Crystal  Space group  System  Method  Remark  Result
Mn2Co3Zn  P-3m1  -  HLE17  -  density of states within about 0.4 eV of the Fermi energy 0.824 states/eV per atom; spin polarisation near the Fermi level -64.09 %; maximum local spin moment 3.730 μB
rhombohedral ordered CaIrSi0.75Ge0.25  R3  -  GGA-PBEsol  -  density of states within about 0.4 eV of the Fermi energy 0.567 states/eV per atom
orthorhombic Sc6IrCo5  Cmmm  +4.5% uniaxial strain along [001], other dimensions held  HSE12s  -  density of states within about 0.4 eV of the Fermi energy 0.430 states/eV per atom; spin polarisation near the Fermi level -14.28 %; maximum local spin moment 1.638 μB
MnCo4Te6  R-3  -  GGA-PBEsol  not the ground state  density of states within about 0.4 eV of the Fermi energy 0.824 states/eV per atom; spin polarisation near the Fermi level -10.11 %; maximum local spin moment 2.726 μB
Cd2Al  Immm  on the lattice of Ag2Al  OFR2  doubtful: a control may not isolate what it is meant to, or may not be quite as described  density of states within about 0.4 eV of the Fermi energy 0.380 states/eV per atom
monoclinic HfZr2VTe8  P2/m  -  rVV10  -  density of states within about 0.4 eV of the Fermi energy 0.477 states/eV per atom; spin polarisation near the Fermi level 42.34 %; isotropic shear modulus μ (Hill approximation) 17.69 GPa; polycrystalline Young's modulus (Hill) 44.73 GPa; maximum local spin moment 1.667 μB; ν (Hill average) 0.264
orthorhombic VCoSi  Pnma  +1.8% shear strain between [100] and [010]  EV93  -  density of states within about 0.4 eV of the Fermi energy 0.715 states/eV per atom
orthorhombic FePd2PtNi4  Pmmm  -  r²SCAN  -  density of states within about 0.4 eV of the Fermi energy 0.911 states/eV per atom; spin polarisation near the Fermi level -64.11 %; maximum local spin moment 3.317 μB
tetragonal LaFe4Al8  I4/mmm  -2.25% biaxial strain in the (001) plane  r2SCAN+rVV10  -  density of states within about 0.4 eV of the Fermi energy 0.505 states/eV per atom; spin polarisation near the Fermi level -41.85 %; maximum local spin moment 1.938 μB
Ba5Ga5Sn  P-6m2  +3.6% biaxial strain in the (0001) plane  HSE  -  density of states within about 0.4 eV of the Fermi energy 0.320 states/eV per atom; mean in-plane normal stress in the tension-positive convention 0.758 GPa
monoclinic Au6In5  C2/m  -4.5% uniaxial strain along [100], other dimensions held  BLYP  -  density of states within about 0.4 eV of the Fermi energy 0.325 states/eV per atom
trigonal PdAgB2F8  P-3m1  -  r²SCAN  -  density of states within about 0.4 eV of the Fermi energy 0.517 states/eV per atom
hexagonal Hf4AlC3  P6_3/mmc  -1% biaxial strain in the (11-20) plane  GGA-PBEsol  -  density of states within about 0.4 eV of the Fermi energy 0.226 states/eV per atom; energy relative to the unstrained structure 3.945 meV per atom; mean in-plane normal stress in the tension-positive convention -4.117 GPa
monoclinic Sn3Hg3Se2Te4  Cm  -  LDA  -  density of states within about 0.4 eV of the Fermi energy 0.388 states/eV per atom
triclinic SnAu2H8  P-1  +0.8% uniaxial strain along [100]  rev-vdW-DF2  doubtful: the average over energy may be far from the value at the Fermi level itself, and can even change the other way  density of states within about 0.4 eV of the Fermi energy 0.057 states/eV per atom
cubic ScCu7O12  Im-3  -  LDA  -  density of states within about 0.4 eV of the Fermi energy 0.448 states/eV per atom